{"formula": "Pb4TiO6", "sg": "Cc, no. 9", "xc": "r²SCAN+rVV10", "density [g/cm³]": 8.01, "energy above competing phases [meV/atom]": 118, "cohesive energy [eV/atom]": 4.89}
{"formula": "GaAl3As4", "sg": "P-43m", "xc": "DFT (r2SCAN)", "density [g/cm³]": 4.09, "energy above competing phases [meV/atom]": 3, "cohesive energy [eV/atom]": 3.72}